Simulation summary

Formula; Space group; System; Theory; Remark; Result
SrCaInN; Cmcm; (001) surface, 14.8 Å film; HSE06; -; density of states within about 0.2 eV of the Fermi level 0.251 states/eV per atom
InSb3S6; P21/m; sheet, 1 layer; LDA; doubtful: it includes the strain energy of another functional's geometry; energy of formation -0.3 eV/atom
ordered In0.5Ga0.5Sb (110) surface; Pmc2_1, No. 26; 15.4-Å-thick slab; r2SCAN+SOC; doubtful: it includes the strain energy of another functional's geometry; surface energy 0.4 J/m2
Al3Mg9Ba; P-1, No. 2; -; HSE06; -; density of states within about 0.4 eV of the Fermi level 0.348 states/eV per atom